DFT results

[vdW-DF2] GeH4 adsorption complex on clean Ti(0001), coverage 0.84 per nm², reacted: split into GeH (on Ti) and 3 × H (on Ti), 3 Ge-H bonds opened: shortest interfacial Ge-Ti bond, adsorbate Ge to substrate Ti = 2.62 Å